Computed values

compound  case  theory  remark  result
SiHCl₂* on Si-terminated NiSi₂(111) precovered with 15.6 Si*/nm²  periodic surface cell of 1.15 square nanometres  rev-vdW-DF2  the surface itself rearranges; the layer rearranges into a lower form than its reference  shortest adsorbate-surface Si-Si bond length 2.34 angstrom; length of the Cl–Si bond in the adsorbed state 2.07 angstrom; length of the Si–H bond in the adsorbed state 1.49 angstrom
Si-terminated HfSi(210) (lattice constants b < c < a) with adsorbed SiH₃SiH₂SiH₂  -  rev-vdW-DF2  an adsorbate has partly split  shortest adsorbate-surface Si-Si bond length 2.41 angstrom; shortest Si–Hf bond length between adsorbate and surface 2.77 angstrom; shortest H–Hf bond length between adsorbate and surface 2.00 angstrom; longest Si–H bond in the adsorbed species 1.62 angstrom; r_max(Si–Si), adsorbate-internal bonds 2.81 angstrom